Computed values

Crystal  Space group  System  Method  Remark  Result
shorted metal-ferroelectric-metal structure of Pca2_1 Hf₀.₅Zr₀.₅O₂(001) with W(110) as top and bottom electrodes  -  8 cation planes thick, ordered alloy, bcc W strained to fit the film, abrupt single-domain model, polarization counted from cubic fluorite, with 1/2 O removed and 1/2 N added for each outermost cation at its top interface, polarized toward the top interface  LDA on r2SCAN+rVV10 geometries  the same calculation in HSE06 missed its lab check  EC − EF at the interface that the polarisation points away from 1.22 eV; EC − EF at the interface that the polarisation points towards 0.95 eV; φBp at the interface where P points from the electrode into the film 2.77 eV; EF − EV at the interface that the polarisation points towards 3.04 eV
CH₃CCH(ads) → CH₃CC(ads) + H(ads) on Si-terminated Mo₃Si(110)  -  -  r2SCAN+rVV10//rev-vdW-DF2  the same calculation in rev-vdW-DF2 missed its lab check  barrier height from the adsorbed reactant to the transition state 1.10 eV; transition-state energy referenced to the vapor-phase reactant -1.20 eV
bixbyite In₂O₃  -  substitutional Os impurity at the In site, lowest formation energy configuration for each q  HSE06  the supercell may bias an open shell's anisotropy; not checked against measurements  min. slope of formation energy vs. (001) biaxial tensile strain across orientational variants of the defect, q = +1, EF = VBM 34 meV/%; max. slope of formation energy vs. (001) biaxial tensile strain across orientational variants of the defect, q = +1, EF = VBM 69 meV/%; lowest slope of formation energy vs. tensile strain among defect orientations, uniaxial stress along [110], charge +1, Fermi level at the valence band maximum 6 meV/%; max. dE_f/dε over orientations (uniaxial stress ∥ [110], tensile ε > 0, q = +1, EF = E_VBM) 25 meV/%
intermetallic Na₂Au  I4/mcm  r2SCAN-optimized geometry  r2SCAN + SOC  -  areal ballistic conductance for transport normal to the (001) plane 0.668 ×10¹⁵ S/m²; areal ballistic conductance for transport normal to the (100) plane 0.344 ×10¹⁵ S/m²; areal ballistic conductance for transport normal to the (110) plane 0.305 ×10¹⁵ S/m²; areal ballistic conductance for transport normal to the (101) plane 0.577 ×10¹⁵ S/m²; areal ballistic conductance for transport normal to the (111) plane 0.530 ×10¹⁵ S/m²
SiOCH, modeled as methylated amorphous SiO₂ with 2.8 Si-CH₃ and 1.4 OH per nm²  -  reaction O-H* + Si3H8 → O-SiH2(SiH3)* + SiH4, slab cell with a surface area of 1.45 nm²  r2SCAN+rVV10  this method missed its lab check on barriers; one patch of a glass that a learned potential made; the slab may have a lower form  activation barrier from the adsorbed state 1.77 eV; ETS − E(separated reactants) 1.29 eV
wurtzite AlN containing 25 at.% neodymium relative to total cations  -  relaxed lattice parameters and positions (zero stress), one Al₃₆Nd₁₂N₄₈ SQS, no configurational averaging  r2SCAN+rVV10  -  crystal density 4.729 g/cm3; effective frequency of polar phonons polarized perpendicular to c 513 cm^-1; effective frequency of polar phonons polarized along c 458 cm^-1
wurtzite GaN containing 16.7 at.% lanthanum relative to total cations  -  (0001)-oriented film at +3% epitaxial strain, biaxial, one Ga₄₀La₈N₄₈ special quasirandom structure, uniform switching through the hexagonal layered (h-BN-type) phase  r2SCAN+rVV10  this method missed its lab check; real films switch at far lower fields  intrinsic Ec from the steepest slope of the path (forward) 31.8 MV/cm; intrinsic coercive field for backward switching, from the steepest slope of the energy path 31.6 MV/cm
amorphous In-Ga-Zn oxide (In:Ga:Zn = 1:4:1)  -  O atom (neighbours Ga at 1.83 Å (which has 4 O), Ga at 1.87 Å (4 O), Ga at 2.02 Å (6 O); 3.39 Å from the defect) at an O vacancy (charge +2; the missing O was bonded to 1 In and 2 Ga; nearest metals Ga at 2.6 Å, In at 2.7 Å, Ga at 3.1 Å, Ga at 3.3 Å and Zn at 3.4 Å)  HSE06 ΔSCF on r2SCAN geometries  not checked against measurements; a learned potential made the glass; includes a lasting rearrangement of the glass; without the cell's charged background, about 0.2 eV higher per unit of positive charge  O 1s core-level binding energy shift relative to the O average in the defect-free film 0.16 eV